Computed values

Crystal & Symmetry & Functional & Smallest direct gap from eigenvalue self-consistent GW0 [eV] \\
\hline
MgGa2GeN4 & Pc & evGW0 from r2SCAN & 4.03 \\
Cs2AlTi2BO8 & I-42d & evGW0 from r2SCAN & 7.32 \\
rhombohedral Li3Al4AsS6 & R3, No. 146 & evGW0 from r2SCAN & 5.38 \\
orthorhombic Ga2Se5 & Pnn2, No. 34 & evGW0 from r2SCAN & 2.26 \\
orthorhombic ordered Ge0.25Si0.75C & Pmn2_1, No. 31 & evGW0 from r2SCAN & 3.88 \\
trigonal BaCa2Te3 & P-3m1, No. 164 & evGW0 from r2SCAN & 3.97 \\